Computed values

## OH-terminated amorphous HfO2 (6.7 OH nm⁻²), reaction O-H* + HfCl4 → O-HfCl3* + HCl at a full inhibitor layer of pyrrole (bound by pyrrole + OH* → C4H4N* + H2O; 3.3 per nm²), 1.19 nm² supercell, gas pressure 10 Pa
transition-state theory on r²SCAN+rVV10 results
remark: not checked against measurements; from a constrained structure, not a true saddle; one patch of a glass that a learned potential made; the true top may be higher; with estimated vibrations
log10 of the site-normalised net rate (s⁻¹) at 150 °C, parallel reactions not considered: -2.0
log10 of the site-normalised net rate (s⁻¹) at 250 °C, parallel reactions not considered: -1.9
log10 of the site-normalised net rate (s⁻¹) at 350 °C, parallel reactions not considered: -1.8